At the PBEsol ΔSCF on r2SCAN+rVV10 geometries level, a surface Hf atom (bonded to 7 O; 1.5 Å below the surface's top heavy atom; one of 4 alike) of OH-terminated m-HfO₂(001) (7.6 bridging OH nm⁻²) (remark: its lab check passed, but had no case like this; less sure for a transition metal in a compound) shows a Hf 4f7/2 relative binding energy (substrate line set to zero) of 0.15 eV.